| compound | system | theory | remark | adsorption energy, defined as E(adsorbate/surface) − E(surface) − E(free adsorbate) [eV] |
|---|---|---|---|---|
| aniline adsorbed on amorphous Si3N4 with 4.3 NH2 and 4.3 NH per nm² | non-dissociative adsorption, θ = 0.86 nm⁻² | HSE06-D3//r2SCAN+rVV10 | not checked against measurements; one small patch, and a learned potential made the glass; the surface is metastable, as it has a lower form | -0.97 |
| CH₃ on unpassivated TiN(100) | non-dissociative adsorption, θ = 0.86 nm⁻² | rev-vdW-DF2 | the same calculation in r2SCAN+rVV10 missed its lab check | -1.83 |
| BMe3 adsorbed on Ru(0001), with a quarter layer of O in hcp hollows (2×2) | non-dissociative adsorption, θ = 0.99 nm⁻² | vdW-DF2 | not checked against measurements | -0.45 |
| 1-dimethylamino-2-methyl-2-propanol adsorbed on α-cristobalite SiO2(101) with 4.9 single silanols per nm² | non-dissociative adsorption, θ = 0.61 nm⁻² | HSE06-D3//r2SCAN+rVV10 | the same calculation in r2SCAN+rVV10 missed its lab check | -1.33 |